Computed values

| Crystal | Symmetry | Case | Method | Remark | Result |
|---|---|---|---|---|---|
| orthorhombic N<sub>2</sub>OSi<sub>2</sub> | - | Ru<sub>i</sub> diffusion, +1 charge state, unpaired electrons: 3 | HSE06 hybrid DFT | - | migration barrier (along [0 0 1]) 0.59 eV |
| SiO2 | - | Cr migration by the interstitial mechanism, α-quartz, charge 0, unpaired electrons: 4 | RPA+ on r²SCAN's orbitals | this method missed its lab check | migration barrier (along [0 0 1]) 1.02 eV |
| zinc-blende GaP | - | W<sub>i</sub> diffusion, neutral | r2SCAN meta-GGA | If the spin changes on the way, to 2 unpaired electrons, the barrier in r2SCAN in the smaller cell could be as low as 2.00 eV; If the spin changes on the way, to 4 unpaired electrons, the barrier in r2SCAN could be as low as 1.76 eV; If the spin changes on the way, to 4 unpaired electrons, the barrier in HSE06 could be as low as 1.84 eV | migration barrier (in all three dimensions) 2.24 eV |
| polar orthorhombic HfO<sub>2</sub> | - | interstitial vanadium diffusion, +2 charge state, unpaired electrons: 3 | RPA+ on r²SCAN's orbitals | r2SCAN's barrier changed by +0.32 eV from the smaller supercell to the larger, so it may not be converged in the cell's size; this method missed its lab check | migration barrier (along [0 0 1]) 2.94 eV |
| diamond-cubic Ge | - | Mg<sub>i</sub> diffusion, +2 charge state | HSE06 hybrid DFT | - | migration barrier (in all three dimensions) 0.80 eV |
| diamond-cubic Si | - | Au<sub>i</sub> diffusion, +1 charge state | HSE06 hybrid DFT | - | migration barrier (in all three dimensions) 0.11 eV |
| zinc-blende BN | - | migration of the Hf<sub>B</sub>–V<sub>B</sub> pair, -2 charge state | r2SCAN meta-GGA | - | migration barrier (in all three dimensions) 5.15 eV |
| rhombohedral Cr<sub>3</sub>Ta<sub>2</sub>V | No. 166 | Vac<sub>Cr</sub> migration, path: the easiest | r²SCAN on a learned potential's paths | - | migration barrier 1.39 eV |
| orthorhombic NiSi | - | migration of the B<sub>Si</sub>–V<sub>Si</sub> pair | r2SCAN meta-GGA | - | migration barrier (along [0 1 0]) 0.90 eV; top of the highest hop in which the guest moves 0.41 eV; upper bound on the migration barrier (in all three dimensions) 1.45 eV |
| zinc-blende SeZn | - | Cr<sub>i</sub> diffusion, +2 charge state, unpaired electrons: 4 | RPA+ on HSE06's orbitals | this method missed its lab check | migration barrier (in all three dimensions) 0.75 eV |
| α-quartz GeO<sub>2</sub> | - | Pd<sub>i</sub> diffusion, neutral | CCSD(T) embedded in RPA+ | this method missed its lab check | migration barrier (along [0 0 1]) 0.41 eV |
| Y3Al5O12 | Ia-3d | B migration by the interstitial mechanism, garnet, charge +3 | HSE06 hybrid DFT | - | migration barrier (in all three dimensions) 1.25 eV |
| SnO2 | - | Ca migration by the interstitial mechanism, rutile, charge +2 | CCSD(T) embedded in RPA+ | this method missed its lab check | migration barrier (along [0 0 1]) 0.26 eV |
| rhombohedral In<sub>6</sub>IrO<sub>12</sub> | No. 148 | V<sub>O</sub> migration, ion charge: -2, path: the easiest | HSE06 on a learned potential's paths | - | migration barrier 1.02 eV |
| rock-salt MgO | - | In<sub>i</sub> diffusion, +3 charge state | r2SCAN meta-GGA | In r2SCAN a form with the displaced host atom further from the guest, or the host further rearranged, lies up to 0.9 eV below the lowest compact form | migration barrier (in all three dimensions) 1.60 eV |
| GaN | - | O migration by the vacancy mechanism, wurtzite, on N's site, paired with a vacancy of N, charge +2 | r2SCAN meta-GGA | The guest and the vacancy have formal charges of one sign, so they may repel, and be kept together only by the definition; this method missed its lab check | migration barrier (within the (0 0 1) plane) 4.00 eV |
| cubic GaSb | - | V<sub>Ga</sub> migration, ion charge: 3, path: the easiest | r²SCAN+rVV10 on a learned potential's paths | - | migration barrier 1.50 eV |
| zinc-blende AlAs | - | migration of the Sb<sub>As</sub>–V<sub>As</sub> pair, +1 charge state | r2SCAN meta-GGA | The lowest form's or the saddle's largest moves, in the smaller cell and then in HSE06, add up to over 0.8 Å, so HSE06's value is less sure | migration barrier (in all three dimensions) 2.91 eV; top of the highest hop in which the guest moves 2.25 eV |
| rock-salt SrO | Fm-3m | Sr migration by the vacancy mechanism, charge: 2, path: the easiest | HSE06 on a learned potential's paths | - | migration barrier 1.70 eV |
| bcc Mo | - | migration of the Mn<sub>Mo</sub>–V<sub>Mo</sub> pair | r2SCAN meta-GGA | - | migration barrier (in all three dimensions) 1.48 eV; top of the highest hop in which the guest moves 0.93 eV; activation energy of diffusion 4.47 eV; vacancy formation energy 3.07 eV; solute-vacancy binding energy (positive if they attract) 0.08 eV |
| monoclinic O<sub>2</sub>Zr | - | interstitial vanadium diffusion, +2 charge state, unpaired electrons: 3 | RPA+ on r²SCAN's orbitals | this method missed its lab check | migration barrier (along [1 0 1]) 2.47 eV |
| tetragonal O<sub>3</sub>SrTi | - | Mg<sub>i</sub> diffusion, +2 charge state | r2SCAN meta-GGA | - | migration barrier (in all three dimensions) 0.55 eV |
| SiGe | - | Li migration by the interstitial mechanism, ordered zinc-blende, charge +1 | r2SCAN meta-GGA | - | migration barrier (in all three dimensions) 0.58 eV |
| corundum Al<sub>2</sub>O<sub>3</sub> | - | migration of the F<sub>O</sub>–V<sub>O</sub> pair, +1 charge state | CCSD(T) embedded in RPA+ | At the highest saddle the closed shell isn't the lowest electronic state; this method missed its lab check | migration barrier (in all three dimensions) 4.87 eV |
| C | - | Ga migration by the vacancy mechanism, diamond-cubic, on C's site, paired with a vacancy of C, charge -2, unpaired electrons: 1 | HSE06 hybrid DFT | r2SCAN's barrier changed by -0.39 eV from the smaller supercell to the larger, so it may not be converged in the cell's size; r2SCAN's value in the smaller cell, where this and the later corrections are taken, differs from the larger cell's by 0.33 eV; this method missed its lab check | migration barrier (in all three dimensions) 8.41 eV |
| β-N<sub>4</sub>Si<sub>3</sub> | - | B<sub>i</sub> diffusion, +1 charge state | HSE06 hybrid DFT | - | migration barrier (along [0 0 1]) 1.11 eV |
| rutile O<sub>2</sub>Ti | - | Na<sub>i</sub> diffusion, +1 charge state | r2SCAN meta-GGA | this method missed its lab check | migration barrier (along [0 0 1]) 0.16 eV |
| rock-salt BaS | - | V<sub>S</sub> migration, +2 charge state | RPA+ on HSE06's orbitals | not checked against measurements | migration barrier (one hop, over the shortest distance, 4.54 Å) 1.64 eV |
| zinc-blende AsGa | - | migration of the Sc<sub>Ga</sub>–V<sub>Ga</sub> pair, -3 charge state | RPA+ on r²SCAN's orbitals | this method missed its lab check | migration barrier (in all three dimensions) 2.04 eV |
| rock-salt HNa | - | V<sub>Na</sub> migration, -1 charge state | HSE06 hybrid DFT | - | migration barrier (one hop, over the shortest distance, 3.39 Å) 0.46 eV |
| monoclinic Te<sub>4</sub>Ti<sub>3</sub> | No. 12 | V<sub>Te</sub> migration, path: the easiest | r²SCAN+rVV10 on a learned potential's paths | - | migration barrier 1.09 eV |
| bixbyite O<sub>3</sub>Y<sub>2</sub> | - | Ti<sub>i</sub> diffusion, +2 charge state, unpaired electrons: 2 | r2SCAN meta-GGA | this method missed its lab check | migration barrier (in all three dimensions) 2.01 eV |